Simulation summary

When a C atom (in C10H9Ru; bonded to 2 C and Ru, and to Ir of the surface) of the adsorbed product of the step RuCp2 → C10H9Ru* + H* (RuCp2 dissociates at a C-H bond of a ring) on Ir(111) slab with a p(2×2) array of O adatoms in threefold fcc positions (¼ monolayer) (coverage 0.98 per nm²) is calculated with r2SCAN ΔSCF on r2SCAN+rVV10 geometries (remark: not checked against measurements; the product may have lower forms), the C 1s core-level shift relative to C bonded to H, 2 C and Ru in gas-phase RuCp2 (adsorbate-free surface's work function added) is -0.79 eV, the initial-state part of the C 1s shift (relative to C bonded to H, 2 C and Ru in gaseous RuCp2, after adding the adsorbate-free surface's work function) is 1.91 eV and the final-state (screening) part of the C 1s shift (relative to C bonded to H, 2 C and Ru in gaseous RuCp2, after adding the adsorbate-free surface's work function) is -2.70 eV.
We ran r2SCAN on a freestanding (10-10) thin film (t = 0.76 nm) of TaN [P-6m2] (6 atomic layers, unlike faces with the top one Ta-terminated) (remark: not checked against measurements) and found that its excess energy with respect to bulk at 0 K is 0.526 eV atom⁻¹ and its excess energy per unit nominal surface area at 0 K is 2.98 J/m².
When wurtzite AlN containing 25 at.% lanthanum relative to total cations (stress-free, one quasi-random Al36La12N48 cell, uniform polarization reversal through the layered hexagonal structure) is calculated with r2SCAN+rVV10, the mean distance moved by the anions relative to the cations is 1.226 angstrom and the effective anion charge averaged over the switching path is -2.96 e.
When one N2 molecule in amorphous Si2N2O (at one cell's bottleneck, in a ring of 6 Si, 5 N and 1 O atoms, centred 1.83 Å from the nearest atom of the undisturbed glass, closest contact N to N 2.33 Å, at the transition state) is calculated with r2SCAN+rVV10 (remark: a learned potential made the glass; for the intact gas, which may also react with the glass), the highest harmonic normal-mode frequency of the gas species with the glass network fixed is 2410 cm⁻¹, the 2nd highest harmonic frequency from the guest-only partial Hessian is 430 cm⁻¹, the 3rd highest guest harmonic frequency in the frozen-host approximation is 310 cm⁻¹, the 4th highest harmonic normal-mode frequency of the gas species with the glass network fixed is 280 cm⁻¹ and the 5th highest harmonic normal-mode frequency of the gas species with the glass network fixed is 230 cm⁻¹.
We ran scalar-relativistic r2SCAN on an isolated neutral Ni–Se atom pair (lowest electronic state found, spin-unrestricted) and found that its ⟨S²⟩ value at R = 0.25 Å is 0.00, its ⟨S²⟩ value at R = 0.3 Å is 0.00, its ⟨S²⟩ value at R = 0.35 Å is 2.00, its ⟨S²⟩ value at R = 0.4 Å is 2.00, its ⟨S²⟩ value at R = 0.45 Å is 6.00 and its ⟨S²⟩ value at R = 0.5 Å is 0.00.
We ran HSE06 on r2SCAN geometries on B-substituted Si3Ge (P-4m2, 2.08% of Si atoms replaced, dopant density 7.5×10²⁰ cm⁻³) (ordered alloy, periodic array of neutral dopants, site beside 4 Si, at the undoped r2SCAN lattice, site symmetry -42m, no spin-orbit coupling) (remark: this method missed its lab check; another form is close in energy, and other methods may prefer it) and found that its c-axis optical mass m*_opt (undoped host, rigid bands, same hole concentration) is 0.347 m_e and its hole optical effective mass perpendicular to c from the rigid bands of the pristine host at equal carrier density is 0.349 m_e.
When OH⁻-mediated Ti–O bond scission in the TiO2 model cluster Ti(OH)2F-OTi(OH)3 in water (3 further explicit waters, etchant at 1 mol/L, hydrolysis) is calculated with PBE0-D3(BJ)/SMD//B3LYP-D4 (remark: this method missed its lab check; includes the metal's uptake of water; the metal may hold too few waters; forms with a further bridge, which can be much lower, were left out), the G_rel of the reactant complex (RC) at 25 °C, with the infinitely separated reactants set to zero is -57.3 kJ/mol, the ΔG‡ (Ti–O cleavage, 25 °C, vs. separated reactants) is -9.4 kJ/mol and the ΔG of the product complex vs. separated reactants (25 °C) is -26.7 kJ/mol.
We ran r2SCAN on an extra Rh atom in amorphous SiO2 (charge -1, mean over cells' lowest sites) (remark: a learned potential made the glass) and found that its Bader partial charge of rhodium is -0.55 e and its total spin moment of the cell is 0 Bohr magnetons.
We ran ωB97M-V//ωB97X-D3(BJ) on the gas-phase dissociation CoCl2(AsH3) → CoCl(AsH3) + Cl (remark: not checked against measurements) and found that its bond strength (BDE, 0 K) is 3.53 eV.
We ran CCSD(T)//ωB97X-D3(BJ) on the loss of Cl⁻ from GaCl2I on gas-phase electron attachment to leave neutral GaClI (remark: not checked against measurements) and found that its thermochemical reaction threshold ΔE(0 K) is 0.55 eV.
When AlH3(NMe3) adsorbed on bare Rh(111) (coverage 1.01 per nm², intact) is calculated with r2SCAN+rVV10 (remark: partly dissociated, with a bond stretched by over 18%), the length of the shortest adsorbate-to-surface Al-Rh bond is 2.35 angstrom, the length of the shortest adsorbate-to-surface H-Rh bond is 1.62 angstrom, the maximum adsorption-induced Al–H bond length change is 0.327 angstrom and the maximum adsorption-induced Al–N bond length change is -0.065 angstrom.
We ran PBEsol on ruthenium as a solute on the (111) face of Cu [Fm-3m] (unreconstructed, with the B step (close-packed, with a triangular microfacet), on the vicinal (332) surface with terraces 11.7 Å wide, one Ru per 7.6 Å of step, with Ru in place of a top-layer Cu atom in the terrace's middle) and found that its μ(Ru) is 0.0 Bohr magnetons.
When N-site C in h-BN (at the measured lattice, charge 0, spin 1/2, about D3h symmetry, nucleus: B with 3 N at 1.44 to 1.45 Å, 3.85 Å from the atom with the most spin, mean of 6 alike) is calculated with HSE06 (remark: in a test radical the isotropic part was over 25% off the all-electron value), the isotropic hyperfine parameter a for ¹¹B is -1.50 MHz and the ¹¹B anisotropic hyperfine constant b (A∥ = a + 2b) is 0.38 MHz.
When a vacuum-separated ZrO2 (010) slab containing 6 cation planes and constructed from the non-centrosymmetric orthorhombic structure (space group Pca2_1) (polar axis c, with 2 HF taken up on each face per 27 Å² cell) is calculated with r2SCAN+rVV10 (remark: not checked against measurements; sensitive to the arrangement of H), the absolute value of the vacuum-level discontinuity across the film is 0.15 eV and the Δ(E_vac − E_VBM) relative to the bare film (bulk VBM, mean of the two faces) is -0.44 eV.
We ran DD-PBE0 on HSE06 geometries on a defect pair of N-site O and an Al vacancy in AlN (charge -1, spin 1/2, about C1 symmetry, nucleus: Al with 4 N at 1.86 to 1.89 Å, 1.86 Å from the atom with the most spin) (remark: the isotropic part lacks core polarization) and found that its ²⁷Al isotropic hyperfine coupling constant is -29.2 MHz and its ²⁷Al anisotropic hyperfine constant b (A∥ = a + 2b) is 1.42 MHz.
When the recoil ejection of O from the surface of bare monoclinic HfO2(-111) slab (kick 25° from the outward normal at a random open azimuth to the O atom, which has 2 O-Hf bonds to the surface and is outermost, 1.31 nm² cell at 0 K, one trajectory after a recoil of 11.14 eV) is calculated with r2SCAN molecular dynamics, the perpendicular kinetic energy E_⊥ of O at 5.62 fs is 7.12 eV, the perpendicular kinetic energy E_⊥ of O at 11.32 fs is 4.42 eV, the perpendicular kinetic energy E_⊥ of O at 20.02 fs is 2.45 eV, the perpendicular kinetic energy E_⊥ of O at 28.97 fs is 1.87 eV, the perpendicular kinetic energy E_⊥ of O at 40.68 fs is 1.43 eV and the perpendicular kinetic energy E_⊥ of O at 53.57 fs is 1.17 eV.
When an isolated neutral Be–Ge atom pair (lowest electronic state found, classical scattering by the repulsive part of the potential, by centre-of-mass energy) is calculated with scalar-relativistic Hartree-Fock (remark: not checked against measurements), the cross section for momentum transfer at an energy of 100 eV is 1.96 Å², the cross section for momentum transfer at an energy of 300 eV is 1.01 Å², the cross section for momentum transfer at an energy of 1000 eV is 0.425 Å² and the cross section for momentum transfer at an energy of 3000 eV is 0.164 Å².
When an unsupported (011) nanosheet comprising 5 cationic layers of orthorhombic Pbcn-Hf0.5Zr0.5O2 (indexed on a 4.9 × 5.7 × 5.2 Å cell, Hf and Zr in alternate planes, bare) is calculated with one-shot HSE06 on r2SCAN+rVV10 orbitals and geometries (remark: not checked against measurements; it may have no barrier to the lower form; only metastable; the k-mesh can miss a band edge), the E_EA from the bulk CB edge on the high-vacuum-level side of the film is 1.29 eV and the electron affinity from the bulk CBM at the surface with the lower vacuum level is 1.00 eV.
When an O atom (neighbours In at 2.12 Å (which has 6 O), In at 2.13 Å (6 O), In at 2.15 Å (6 O), In at 2.57 Å (5 O)) in In-Zn-O in the amorphous phase (In:Zn at. ratio 1:1) (defect-free, quenched sample 2, 1 eV broadening, energy scale calibrated to ZnO's measured peak) is calculated with r2SCAN with half a core hole (remark: such values missed their lab check; a learned potential made the glass), the O K-edge absorption threshold (taken at a cross-section of 0.25 Mb) is 531.19 eV, the center of mass of the O K-edge XAS spectrum between 528 and 548 eV is 538.30 eV, the energy position of peak 1 of 2 in the O K-edge X-ray absorption near-edge structure is 533.4 eV and the energy of the 2nd of 2 peaks in the O K-edge XANES is 539.0 eV.
We ran ωB97M-V/C-PCM//B3LYP-D4 on the aqueous cleavage of the Si-Si bond of SiH2(OH)-SiH(SiH3)2 (a cluster model of silicon) by F⁻ (3 further explicit waters, etchant at 1 mol/L, associative path) (remark: this method missed its lab check) and found that its G_rel of the reactant complex (RC) at 25 °C, with the infinitely separated reactants set to zero is 21.9 kJ/mol, its Gibbs free energy of the first transition state (Si-F bond formation) relative to the separated reactants at 25 °C is 35.8 kJ/mol, its Gibbs energy change from the separated reactants to the first intermediate (adduct) at 25 °C is 22.4 kJ/mol, its ΔG(IM2) relative to isolated reactants (bond cleaved, new group on central atom, T = 25 °C) is 10.4 kJ/mol, its ΔG‡ for H transfer via TS3 measured from the separated reactants at 25 °C is 24.3 kJ/mol and its ΔG of the product complex vs. separated reactants (25 °C) is -59.8 kJ/mol.
When substitutional Bi solute on the Ge site at a coherent (111) twin boundary in Ge [Fd-3m] (charge +1) is calculated with PBEsol on rescaled r2SCAN geometries (VASP) (remark: not checked against measurements), the ΔE_seg (site adjacent to the fault plane, nearest position, negative = segregation favored) is -0.071 eV.
When wurtzite Al0.75Sc0.25N containing 16.7 at.% yttrium relative to total cations ((0001) film at -1% biaxial strain, one quasi-random Al28Sc12Y8N48 cell) is calculated with r2SCAN+rVV10, the average Bader charge of Al is 2.49 e, the average Bader charge of Y is 1.96 e, the average Bader charge of Sc is 1.88 e and the average Bader charge of N is -2.25 e.
When polar orthorhombic ZrO2 (space group 29) with cation-site Ni at 6.25% and compensating O vacancies on 3.12% of the O sublattice (stress-free, one quasi-random Zr30Ni2O62 cell) is calculated with LDA (remark: not checked against measurements; the gap is narrow, which makes responses unsure), the B_VRH is 207 GPa and the modulus of rigidity (Hill average) is 85 GPa.
We ran r2SCAN+rVV10 on the reaction TiCl3* → TiCl2* + Cl* (further dissociation; following TiCl4 → TiCl3* + Cl*; the grafted Ti is bonded to three Mo of the surface) on clean Mo(110) (1.12 nm² cell) and found that its zero-point correction to the activation barrier is 0.00 eV and its ZPE correction to the reaction energy is 0.01 eV.
When Ag single atom + V_S(top) in free-standing GaS monolayer (where it lands from above) is calculated with r2SCAN+rVV10, the Bader partial charge of silver is -0.15 e, the Hirshfeld-partitioned spin magnetization on Ag is 0.20 Bohr magnetons, the total spin moment of the cell is 1 Bohr magnetons and the nearest-neighbour Ag–Ga distance is 2.52 angstrom.
When an O atom (bonded to 1 Ga at 1.82 Å and 1 Hf at 1.89 Å with an angle of 149°; at the interface) in a stack of HfO2 film on the GaAs(110) substrate is calculated with HSE06 ΔSCF (remark: atoms' shifts narrowly missed their lab check; one small model of the interface), the O 1s binding energy shift relative to the average inside the amorphous HfO2 is -1.46 eV.
When wurtzite ZnO with Ga on 4.17% of the cation sites and compensating vacancies on 2.08% of the cation sites (stress-free, one quasi-random Zn45Ga2O48 cell) is calculated with HSE06 (remark: the same calculation in r2SCAN+rVV10 missed its lab check), the ε_∞,⊥ is 3.68 and the out-of-plane optical dielectric constant (parallel to c) is 3.73.
When the product-side complex in the gas-phase protolytic ligand exchange IrCl3 + HI → IrCl2I + HCl (triplet) is calculated with r2SCAN-D4//ωB97X-D3(BJ) (remark: not checked against measurements; strong spin-orbit coupling is left out), the relative enthalpy ΔH at 298 K (isolated reactants taken as zero) is -95.4 kJ/mol.
When a free-standing [100] nanowire (d = 0.85 nm) of AlTi [P4/mmm] (indices of the four-atom cell, 14 atoms per repeat, as Al7Ti7) is calculated with r2SCAN (remark: not checked against measurements; magnetic here, unlike the bulk, perhaps spuriously), the excess energy with respect to bulk at 0 K is 1.049 eV atom⁻¹ and the excess energy per unit nominal surface area at 0 K is 2.22 J/m².
When the gas-phase TS connecting the reactants Si(CH3)3(OCH3) and C6H5OH with the products Si(CH3)3(OC6H5) and CH3OH (singlet path; second reactant: a molecular model of a phenolic hydroxyl; surface modeled: an oxidised carbon mask, or a resist) is calculated with ωB97X-D3(BJ), the Si-O distance (breaking bond) is 1.92 angstrom, the Si–O Mayer BO (bond being broken) is 0.62, the H-O distance (breaking bond) is 1.46 angstrom, the H–O Mayer BO (bond being broken) is 0.20, the forming Si–O bond length is 1.99 angstrom and the Mayer bond order of the forming Si-O bond is 0.58.
When an anatase TiO2 supercell of 8 formula units with 2 Sc and 2 Ta substituting for Ti (lowest arrangement found, stress-free, space group P-1) is calculated with r2SCAN+rVV10 (remark: not checked against measurements), the average bond length d_av of Ti is 1.956 angstrom, the min. Ti bond length is 1.860 angstrom, the ECoN(Ti) is 5.9, the Δr_max(Ti) from the ideal site is 0.13 angstrom, the average bond length d_av of Sc is 2.067 angstrom and the min. Sc bond length is 2.031 angstrom.
When the initially bare amorphous InGaZnO4 surface after substitution of 2 F for each of 1.7 O atoms per nm² (1.16 nm² cell) is calculated with r2SCAN+rVV10 (remark: from a provisional projection; one patch of a glass that a learned potential made), the avg. ICOHP (Zn–O back bonds, intact), before modification, surface Zn binding 1 added F is -2.29 eV and the average Zn-O back-bond ICOHP after surface modification (unbroken bonds, surface Zn with 1 added F) is -2.10 eV.